DFT results

## Fr$_{4}$AuBr$_{3}$ (francium gold bromide) in Cmmm, No. 65, neutral bromine monovacancy ($\mathrm{V_{Br}}$) (site 2 of 2), calculated in a cell of 32 atoms
HSE results
average nearest-neighbor outward relaxation at the defect site: 0.047 Å
maximum host-atom displacement: 0.058 Å

## LuH$_{2}$O$_{2}$Cl in Pnma, No. 62, nitrogen at the oxygen position ($\mathrm{N_{O}}$) (site 1 of 2), 1 out of 16
GGA-PBEsol results
total spin magnetic moment of the cell: 1 Bohr magnetons

## AlNaP$_{2}$Se$_{6}$, arsenic at the phosphorus position ($\mathrm{As_{P}}$) in a sheet, 12.5% As doping
HSE results
thickness excluding van der Waals radii: 3.481 Å
mean dopant–neighbour distance over the 4 closest atoms: 2.325 Å
relative change in area per atom: 0.521 %

## BaSiF$_{6}$ (barium hexafluorosilicate) in Fm$\bar{3}$m, No. 225, (110) surface, 12.1 Å slab
HISS+SOC results
conduction band minimum below the vacuum level: 1.95 eV

## MgTi$_{4}$InC$_{2}$ (magnesium titanium indium carbide) in P$\bar{6}$m2, No. 187, neutral antisite indium on the magnesium sublattice ($\mathrm{In_{Mg}}$), vs. pure elements, 32 atoms/cell
BLYP results
remark: doubtful: it includes the strain energy of another functional's geometry
formation enthalpy: -0.92 eV

## (100)-oriented PdRb$_{2}$SSe surface in Imm2, No. 44, 3.7 Å slab
r²SCAN results
average nearest-neighbor distance: 2.663 Å
film thickness measured between the outermost atomic centers: 3.094 Å
smallest interatomic separation: 2.173 Å

## Rb2CrF5 in P4/mmm
GGA-PBEsol results
highest spin moment of any atom: 2.459 Bohr magnetons

## Sn7Ge2Si7 in P2, Bi substituting for Sn (site 4 of 5), 1 in 14
HSE results
density of states N(E) averaged over approximately E$_{F}$ ± 0.4 eV: 0.163 states/eV per atom